crystal, space group, system, theory, remark, result, measured
MgO₄Ru, #13, -, "r²SCAN+DMFT at 600 K, paramagnetic, with an assumed rate for phonons", -, DMFT-calculated specific electrical resistance at 600 K 385 μΩ cm; DFT+DMFT thermopower S(600 K) -9.2 μV K⁻¹, -
Bi₆IO₁₂, #148, -, r²SCAN+rVV10, -, modulus of elasticity in shear 27 GPa; Young's modulus of elasticity 72 GPa, -
Cu2SiSe3, Cc, -, r²SCAN+D4, -, ρ_calc 5.32 g/cm³; formation energy with respect to competing phases 17 meV per atom, "density 5.237 g/cm³ (β, monoclinic, X-ray density)"
MgZr2N3, Pnma, -, r2SCAN, -, photon-energy span of the optically clear window above the lowest-lying plasmon mode 0.82 eV; hyperbolic bandwidth 0.00 eV; chroma C* 39; L* colour parameter 47; redness (a*) 39; CIE 1976 colour parameter b* 0.0, -
calcium polonide, #225, -, r2SCAN, -, ρ_calc 5.92 g/cm³; formation energy with respect to competing phases -428 meV per atom; crystal binding energy relative to isolated atoms 3.77 eV atom⁻¹, density 6.04 g/cm³ (halite type)
SeTe₂, #186, -, r²SCAN+rVV10, -, formation enthalpy 0.04 eV atom⁻¹, -
O₁₄RaTa₈, #55, -, phonons at Γ and the response to a field (r²SCAN), -, εs (AMSET input) 24.4; effective polar optical phonon energy ħω_po 57 meV, -
PrPd2Sn4, Pnma, (100) surface, r²SCAN+rVV10, -, surface energy σ 0.80 J m⁻², -
In₃PTe₃(110) surface, #31, -, r²SCAN+rVV10, -, ionization potential (IP) 5.62 eV, -
Ge₄O₉Sr, #150, -, "a photodiode's simulation (drift-diffusion, with HSE06's gap and AMSET on r²SCAN's bands)", -, photodiode cut-off frequency 2.24 GHz; bandwidth-efficiency product 2.24 GHz; saturation current density J_sat 221.4 A/cm²; quantum efficiency under 193 nm illumination 100 %, -
Li₄Ni₃O₁₆P₄Sn, #6, -, "HSE06, on the structure from r²SCAN+U, of the electrons alone, at long wavelengths", -, birefringence δ 0.049; refractive index n 1.762, -
CuLa₂Ni₄Sb₃, #115, -, r2SCAN, -, atomic volume 19.1 Å³ per atom, -
Cd₄S₃Se, #215, -, r²SCAN+rVV10, -, net magnetic moment μ 0.00 μB per atom, -
AlNd₃O₆, #36, -, HSE06+D3, 4f levels left out, calculated smallest valence-to-conduction band separation at the same k-point 5.85 eV, -
zinc blende cobalt mononitride, -, -, PBEsol, -, net magnetic moment μ 0.00 μB per atom, -
CaCdO₂, #123, -, r²SCAN0, -, electronic part of the relative permittivity (εel) 3.98; frequency of the lowest-lying optic mode at the zone centre 143 1/cm; highest Γ-point phonon frequency including LO–TO splitting 556 1/cm, -